Calculated properties

We ran DFT-PBEsol on Mo3Nb2Ta (#139) and found that its formation energy is -0.15 eV per atom.

When ordered Hg0.375Zn0.625S0.75Se0.25 (#156) is calculated with PET-MAD-S 1.6 (machine-learned potential), the formation energy is -0.66 eV per atom.

When Pb3ZnS2Te2 (P3m1) is calculated with DFT-PBEsol, the formation energy is -0.29 eV per atom.

When TiRb2ClBr5 (#107) is calculated with DFT-HSE06, the formation energy is -1.73 eV per atom.